harmonic transition-state theory on RPBE//rev-vdW-DF2 run on surface reaction HCHO(ads) → HCO(ads) + H(ads) on Ir(111) precovered with 1.9 ethylcyclopentadienyl groups per nm², surface cell area 1.61 nm² (remark: the saddle is mainly another motion than the bond's breaking) finished: log10 of the forward rate constant in s⁻¹ (200 °C) = 11.5, log10 of the forward rate constant in s⁻¹ (300 °C) = 11.7, log10 of the forward rate constant in s⁻¹ (400 °C) = 11.9, log10 of the backward rate constant in s⁻¹ (300 °C, per site at unit coverages) = 1.4
harmonic transition-state theory on optB88-vdW//rev-vdW-DF2 run on reaction Hf(MeCp)(NH2)* → Hf(MeCp)* + NH2* on Hf/N-terminated HfN(100) (remark: the same calculation in rev-vdW-DF2 missed its lab check on barriers) finished: log10 of the forward rate constant in s⁻¹ (200 °C) = -2.2, log10 of the forward rate constant in s⁻¹ (300 °C) = 0.4, log10 of the forward rate constant in s⁻¹ (400 °C) = 2.3, log10 of the backward rate constant in s⁻¹ (300 °C, per site at unit coverages) = 10.7
harmonic transition-state theory on r2SCAN+rVV10//rev-vdW-DF2 run on cyclo[C(O)CCH2CHCHCCHCH](ads) + O(ads) → cyclo[C(O)CCHCHCHCCHCH](ads) + OH(ads) on Rh(100) (remark: the same calculation in rev-vdW-DF2 missed its lab check on barriers) finished: log10 of the forward rate constant in s⁻¹ (200 °C, per site at unit coverages) = 2.0, log10 of the forward rate constant in s⁻¹ (300 °C, per site at unit coverages) = 3.9, log10 of the forward rate constant in s⁻¹ (400 °C, per site at unit coverages) = 5.3, log10 of the backward rate constant in s⁻¹ (300 °C, per site at unit coverages) = 2.9
harmonic transition-state theory on RPBE//rev-vdW-DF2 run on elementary step N2O* ⟶ NO* + N* on a Ru(0001) surface precovered with trimethylenemethane, C(CH2)3, at 2.9 nm⁻², 1.02 nm² cell, tmm: trimethylenemethane (remark: the reactant is unbound in this method, so this means little) finished: log10 of the forward rate constant in s⁻¹ (200 °C) = 10.9, log10 of the forward rate constant in s⁻¹ (300 °C) = 11.3, log10 of the forward rate constant in s⁻¹ (400 °C) = 11.5
harmonic transition-state theory on RPBE//rev-vdW-DF2 run on decomposition of Si2H6* to SiH3SiH2* + H* over silicon-terminated tetragonal MoSi2(112) with preadsorbed chlorine (8.1 atoms/nm²), surface cell area 1.24 nm² (remark: the surface itself rearranges; the layer has a lower arrangement that the search missed; the saddle has no imaginary mode on a rigid slab; the layer rearranges into a higher form than its reference, and a lower one may exist; may include a further rebuilding of the surface; the reactant is unbound in this method, so this means little) finished: log10 of the forward rate constant in s⁻¹ (200 °C) = -2.7, log10 of the forward rate constant in s⁻¹ (300 °C) = -0.4, log10 of the forward rate constant in s⁻¹ (400 °C) = 1.3
harmonic transition-state theory on rev-vdW-DF2 run on Cl loss from CoCl2* to give CoCl* and Cl* on the Si-terminated (111) facet of CoSi2 already carrying 5.4 Co adatoms per nm², surface cell area 1.12 nm² (remark: this method missed its lab check on clean surfaces' barriers) finished: log10 of the forward rate constant in s⁻¹ (200 °C) = 7.6, log10 of the forward rate constant in s⁻¹ (300 °C) = 8.5, log10 of the forward rate constant in s⁻¹ (400 °C) = 9.1, log10 of the backward rate constant in s⁻¹ (300 °C, per site at unit coverages) = 10.1, log10 of the reaction probability per collision from the gas (300 °C) = 0.0
harmonic transition-state theory on r2SCAN+rVV10//rev-vdW-DF2 run on reaction Co(iPr-dad)2* → Co(CH3CH(CH3)NCHCNCH(CH3)CH3)(iPr-dad)* + H* on Co/Si-terminated CoSi(100) precovered with 0.6 iPr-dad per nm², 1.56 nm² cell, iPr-dad: 1,4-diisopropyl-1,4-diazabutadiene (remark: the same calculation in rev-vdW-DF2 missed its lab check on clean surfaces' barriers; the energy of spin polarization is rev-vdW-DF2's; the slab's lower magnetic state isn't used; may be too fast, as any rise to the separated fragments isn't counted) finished: log10 of the forward rate constant in s⁻¹ (200 °C) = 8.5, log10 of the forward rate constant in s⁻¹ (300 °C) = 9.3, log10 of the forward rate constant in s⁻¹ (400 °C) = 9.9
harmonic transition-state theory on r2SCAN+rVV10//rev-vdW-DF2 run on the reaction CH2C(C)C(C)CH2* → 2 CH2CC* on Al/Ru-terminated RuAl(110) (remark: the same calculation in rev-vdW-DF2 missed its lab check on barriers; the slab's lower magnetic state isn't used) finished: log10 of the forward rate constant in s⁻¹ (200 °C) = 3.4, log10 of the forward rate constant in s⁻¹ (300 °C) = 5.3, log10 of the forward rate constant in s⁻¹ (400 °C) = 6.6, log10 of the backward rate constant in s⁻¹ (300 °C, per site at unit coverages) = 8.0
harmonic transition-state theory on r2SCAN+rVV10//rev-vdW-DF2 run on the reaction MoO(Cp)* → Mo(Cp)* + O* on Mo(321) (remark: the same calculation in rev-vdW-DF2 missed its lab check on barriers; an adsorbate's ring lies on the surface, and has nearly left its metal) finished: log10 of the forward rate constant in s⁻¹ (200 °C) = 8.4, log10 of the forward rate constant in s⁻¹ (300 °C) = 9.2, log10 of the forward rate constant in s⁻¹ (400 °C) = 9.7
harmonic transition-state theory on RPBE//rev-vdW-DF2 run on reaction H2* + Cl* → HCl* + H* on Al-terminated D023-ZrAl3(110) (remark: DFT didn't follow the whole path) finished: log10 of the forward rate constant in s⁻¹ (200 °C, per site at unit coverages) = -6.3, log10 of the forward rate constant in s⁻¹ (300 °C, per site at unit coverages) = -3.5, log10 of the forward rate constant in s⁻¹ (400 °C, per site at unit coverages) = -1.6, log10 of the backward rate constant in s⁻¹ (300 °C, per site at unit coverages) = 9.3
harmonic transition-state theory on optB88-vdW//rev-vdW-DF2 run on SiI2OCH3* dissociation to CH3O* and SiI2* on the Si termination of ZrSi2(021) (c < a < b setting) (remark: the same calculation in rev-vdW-DF2 missed its lab check on barriers; a lower path, on which other bonds change too, may exist) finished: log10 of the forward rate constant in s⁻¹ (200 °C) = 2.9, log10 of the forward rate constant in s⁻¹ (300 °C) = 4.7, log10 of the forward rate constant in s⁻¹ (400 °C) = 5.9, log10 of the backward rate constant in s⁻¹ (300 °C, per site at unit coverages) = 1.8
harmonic transition-state theory on rev-vdW-DF2 run on AlHI* ⟶ AlI* + H* at the Al-terminated (110) facet of γ-phase TiAl (remark: this method missed its lab check on barriers; no saddle, as the path falls straight to the products) finished: log10 of the forward rate constant in s⁻¹ (200 °C) = 11.3, log10 of the forward rate constant in s⁻¹ (300 °C) = 11.5, log10 of the forward rate constant in s⁻¹ (400 °C) = 11.7, log10 of the backward rate constant in s⁻¹ (300 °C, per site at unit coverages) = 6.9
harmonic transition-state theory on rev-vdW-DF2 run on elementary step SiHI3* → SiHI2* + I* on the Si-terminated (210) surface of HfSi (cell with b < c < a) (remark: this method missed its lab check on barriers; an adsorbate has partly split; it probably has a faster way to split; further bonds break past the saddle) finished: log10 of the forward rate constant in s⁻¹ (200 °C) = 11.6, log10 of the forward rate constant in s⁻¹ (300 °C) = 11.8, log10 of the forward rate constant in s⁻¹ (400 °C) = 11.9, log10 of the backward rate constant in s⁻¹ (300 °C, per site at unit coverages) = 3.6
harmonic transition-state theory on r2SCAN+rVV10//rev-vdW-DF2 run on reaction vtms* → Si(CH3)3* + CH2CH* on Al/Cu-terminated θ-CuAl2(101), vtms: vinyltrimethylsilane, SiC5H12 (remark: the same calculation in rev-vdW-DF2 missed its lab check on barriers; the surface itself rearranges) finished: log10 of the forward rate constant in s⁻¹ (200 °C) = 0.1, log10 of the forward rate constant in s⁻¹ (300 °C) = 2.2, log10 of the forward rate constant in s⁻¹ (400 °C) = 3.7, log10 of the backward rate constant in s⁻¹ (300 °C, per site at unit coverages) = 0.9, log10 of the reaction probability per collision from the gas (300 °C) = -7.1
harmonic transition-state theory on rev-vdW-DF2 run on the reaction SiHCl3* → SiHCl2* + Cl* on Si-terminated C54-TiSi2(111) precovered with 3.9 (Cp) per nm², 1.82 nm² cell (remark: this method missed its lab check on clean surfaces' barriers; the layer has a lower arrangement that the search missed) finished: log10 of the forward rate constant in s⁻¹ (200 °C) = -8.0, log10 of the forward rate constant in s⁻¹ (300 °C) = -4.6, log10 of the forward rate constant in s⁻¹ (400 °C) = -2.1, log10 of the reaction probability per collision from the gas (300 °C, if the layer doesn't block it) = -17.6
harmonic transition-state theory on RPBE//rev-vdW-DF2 run on reaction Si3H8* + Br* → SiH3SiH2SiH2* + HBr* on Si-terminated NbSi2(10-12) precovered with 6.5 Br per nm², surface cell area 1.53 nm² (remark: the surface itself rearranges; an adsorbed state may be short-lived; the layer rearranges into a higher form than its reference, and a lower one may exist; only an estimate, as no saddle converged) finished: log10 of the forward rate constant in s⁻¹ (200 °C, per site at unit coverages) = -15.6, log10 of the forward rate constant in s⁻¹ (300 °C, per site at unit coverages) = -10.8, log10 of the forward rate constant in s⁻¹ (400 °C, per site at unit coverages) = -7.5, log10 of the backward rate constant in s⁻¹ (300 °C, per site at unit coverages) = -3.7
harmonic transition-state theory on r2SCAN+rVV10//rev-vdW-DF2 run on surface step Al(C2H5)2I* → Al(C2H5)I* + C2H5* on aluminum/copper-terminated η2-CuAl(001), cell axes b < c < a (remark: the same calculation in rev-vdW-DF2 missed its lab check on barriers) finished: log10 of the forward rate constant in s⁻¹ (200 °C) = 10.5, log10 of the forward rate constant in s⁻¹ (300 °C) = 10.9, log10 of the forward rate constant in s⁻¹ (400 °C) = 11.1, log10 of the backward rate constant in s⁻¹ (300 °C, per site at unit coverages) = 10.3, log10 of the reaction probability per collision from the gas (300 °C) = 0.0
harmonic transition-state theory on RPBE//rev-vdW-DF2 run on elementary step SiH2I2* → SiH2I* + I* on the Si-precovered (15.8 per nm²) Si-terminated PtSi(011) surface, axes b < a < c, surface cell area 1.58 nm² (remark: the search may have missed a lower arrangement of the layer; the reactant is unbound in this method, so this means little) finished: log10 of the forward rate constant in s⁻¹ (200 °C) = 8.7, log10 of the forward rate constant in s⁻¹ (300 °C) = 9.3, log10 of the forward rate constant in s⁻¹ (400 °C) = 9.7
harmonic transition-state theory on rev-vdW-DF2 run on reaction Ta((CH3)3CN)(N(CH3)2)3* → Ta(CH3C(CH2)(CH3)N)(N(CH3)2)3* + H* on N-terminated ε-TaN(10-11) (remark: this method missed its lab check on barriers) finished: log10 of the forward rate constant in s⁻¹ (200 °C) = 9.9, log10 of the forward rate constant in s⁻¹ (300 °C) = 10.4, log10 of the forward rate constant in s⁻¹ (400 °C) = 10.7, log10 of the backward rate constant in s⁻¹ (300 °C, per site at unit coverages) = 3.0, log10 of the reaction probability per collision from the gas (300 °C) = 0.0
harmonic transition-state theory on r2SCAN+rVV10//rev-vdW-DF2 run on the reaction SiI3CH3* → SiI2CH3* + I* on Si/Ti-terminated Ti5Si3(0001) (remark: the same calculation in rev-vdW-DF2 missed its lab check on barriers; run without spin, with rev-vdW-DF2's change with spin added; the program warned about an electronic state; it probably has a faster way to split; DFT didn't follow the whole path) finished: log10 of the forward rate constant in s⁻¹ (200 °C) = 10.4, log10 of the forward rate constant in s⁻¹ (300 °C) = 10.8, log10 of the forward rate constant in s⁻¹ (400 °C) = 11.0, log10 of the backward rate constant in s⁻¹ (300 °C, per site at unit coverages) = -20.2, log10 of the reaction probability per collision from the gas (300 °C) = 0.0
harmonic transition-state theory on RPBE//rev-vdW-DF2 run on reaction AlCl3* → AlCl2* + Cl* on Al/Sc-terminated Al3Sc(111) precovered with 2.5 (MeCp) per nm², surface cell area 2.03 nm² (remark: the surface itself rearranges; the layer rearranges into a higher form than its reference, and a lower one may exist; an adsorbed state may be short-lived; it may split as it lands; the saddle has no imaginary mode on a rigid slab; may include a further rebuilding of the surface; may be too fast, as any rise to the separated fragments isn't counted; the reactant is unbound in this method, so this means little) finished: log10 of the forward rate constant in s⁻¹ (200 °C) = 11.1, log10 of the forward rate constant in s⁻¹ (300 °C) = 11.3, log10 of the forward rate constant in s⁻¹ (400 °C) = 11.4
harmonic transition-state theory on RPBE//rev-vdW-DF2 run on bond scission of adsorbed PF3 that gives PF2* and F* on platinum (111) finished: log10 of the forward rate constant in s⁻¹ (200 °C) = -2.8, log10 of the forward rate constant in s⁻¹ (300 °C) = -0.1, log10 of the forward rate constant in s⁻¹ (400 °C) = 1.8, log10 of the backward rate constant in s⁻¹ (300 °C, per site at unit coverages) = 8.8, log10 of the reaction probability per collision from the gas (300 °C) = -8.1
harmonic transition-state theory on optB88-vdW//rev-vdW-DF2 run on reaction Al(N(CH3)2)(EtCp)* → Al(N(CH3)2)* + (EtCp)* on Al-terminated Ni2Al3(10-11) (remark: the same calculation in rev-vdW-DF2 missed its lab check on barriers) finished: log10 of the forward rate constant in s⁻¹ (200 °C) = 7.6, log10 of the forward rate constant in s⁻¹ (300 °C) = 8.5, log10 of the forward rate constant in s⁻¹ (400 °C) = 9.1, log10 of the backward rate constant in s⁻¹ (300 °C, per site at unit coverages) = 6.2
harmonic transition-state theory on r2SCAN+rVV10//rev-vdW-DF2 run on the reaction MoCl4* + Si* → MoCl3* + SiCl* on Si-terminated Mo5Si3(110) (remark: the same calculation in rev-vdW-DF2 missed its lab check on barriers; a bond is so stretched that an adsorbate may be little more than its pieces; the barrier may be far too high, as the path may not begin at the reactant's lowest pose; the path may not begin at the reactant's pose) finished: log10 of the forward rate constant in s⁻¹ (200 °C, per site at unit coverages) = 3.4, log10 of the forward rate constant in s⁻¹ (300 °C, per site at unit coverages) = 5.1, log10 of the forward rate constant in s⁻¹ (400 °C, per site at unit coverages) = 6.4